Simulation summary

dielectric-dependent range-separated hybrid r2SCAN run on substitutional Y–Te vacancy complex, with Y at the Mo site, in freestanding monolayer 2H-MoTe2 finished: highest stable charge = 1 e, lowest stable charge = -2 e